Calculations on Rb3NbSe2Te2 (Fmm2) with HSE06 yield an electron effective mass of 0.95 electron masses.
With PET-OMat-S (machine-learned potential), we obtain for Pt6InAl (P4/mmm) a bulk modulus of 195 GPa.
With PBEsol+SOC, we obtain for UHf2O6 (C2/m) a magnetic moment of 0.2 μB per atom.
With revTPSS, we obtain for AsPb (#12) a density of states within about 0.4 eV of the Fermi level of 0.241 states/eV per atom.
Calculations on LiVSe2 (R3m) (+1.5% biaxial strain in the (0001) plane, other dimensions held) with LDA yield a hole mass (harmonic mean over directions) of 1.189 m_e, an energy relative to the unstrained cell of 4.356 meV/atom and a mean in-plane stress, positive in tension of 2.977 GPa.
With PET-OMat-S (machine-learned potential), we obtain for NbNi (#51) (ε = +2.4% along [001], all other strain components zero) an energy relative to the unstrained cell of 7.652 meV/atom and a uniaxial stress, positive in tension of 6.761 GPa.
With SG4, we obtain for Pd2AuCuSn4 (P-3m1) a volume of 20 Å³ per atom.
Calculations on B₂InN₄Sc (#156) (fixed InAlB₂N₄ cell) with PBEsol yield an onset of strong absorption (10 per μm) of 2.913 eV, a reflectance at 589 nm of 23.65 %, a refractive index at 589 nm of 2.891, an extinction coefficient at 589 nm of 0.081, a refractive index at 193 nm of 2.527 and an extinction coefficient at 193 nm of 1.403.
With r2SCAN, we obtain for CuCo7 (P-6m2) a density of states within about 0.2 eV of the Fermi level of 0.711 states/eV per atom, a spin polarisation near the Fermi level of -64.31 % and a largest spin moment on one atom of 1.885 μB.
Calculations on Co₁₅Fe₄Mn (#123) with PET-OMat-S (machine-learned potential) yield a formation energy of 0.0 eV per atom.
Calculations on Ag₂Al₄IrPt (#99) with HSE06 yield a density of states within about 0.2 eV of the Fermi level of 0.196 states/eV per atom.
Experimentally, unstrained FeKSe2 (C2/c) has an ordered moment of 3 μB (for Fe, moment perpendicular to chain). With HSE06, we obtain for FeKSe₂ (#15) ((001) biaxial strain, ε = -0.75%) a computed smallest direct gap of 2.211 eV and a largest spin moment on one atom of 3.620 μB.
With r2SCAN, we obtain for C₉Cl₅N (#2) a computed smallest direct gap of 2.765 eV.
Calculations on CrN₅Zr₄ (#166) with LDA yield a density of states within about 0.2 eV of the Fermi level of 0.325 states/eV per atom, a spin polarisation near the Fermi level of -14.97 % and a largest spin moment on one atom of 1.805 μB.
With PBEsol, we obtain for CuHfRu₂ (#123) (at 4 gigapascals) a density of states within about 0.2 eV of the Fermi level of 1.104 states/eV per atom and a mean Fermi velocity of 3.421 10⁵ m/s.
Calculations on Ba₄Ca₂GeSnTe₈ (#12) with r2SCAN yield a shortest distance from Ca to its first shell of neighbours of 3.231 Å and a longest distance from Ca to its first shell of neighbours of 3.238 Å.
With TASK, we obtain for Al₂AuLiSe₄ (#121) (remark: doubtful) a hole mass (harmonic mean over directions) of 0.948 m_e.
Calculations on BaGe₃Te₄ (#6) with PBEsol yield a volume of 30 Å³ per atom.
Calculations on MgSbTe2I (C2/m) with r2SCAN yield a shear modulus (Hill average) of 14.89 GPa, a Young's modulus (Hill average) of 36.62 GPa, a Poisson's ratio (Hill average) of 0.230, a longitudinal speed of sound in a polycrystal of 2.849 km/s and a transverse speed of sound in a polycrystal of 1.688 km/s.
With PBEsol+DMFT, we obtain for BaCoSn₃ (#107) a largest lasting moment of a d shell in the paramagnet of 0.209 μB, a largest instantaneous moment of a d shell of 1.383 μB and a mass enhancement of the quasiparticles of 1.306.
With RPA@r2SCAN, we obtain for Al₂CaO₆Sn (#164) a formation energy of -2.7 eV per atom.
Calculations on CsRbCu4Cl4I2 (Pm) with SG4 yield an electron effective mass of 0.38 electron masses.
With HSE06, we obtain for CdMg₂Te₄Zn (#8) (uniaxial [001] strain of -0.5%) a lattice constant a of 16.78 Å, a lattice constant b of 4.531 Å, a lattice constant c of 7.804 Å, a density of 4.658 g/cm³, a mean distance to the nearest neighbour of 2.735 Å and a shortest distance from Te to its first shell of neighbours of 2.682 Å.
Calculations on AuCa₂P (#160) with r2SCAN+D4 yield an electron effective mass of 0.48 electron masses.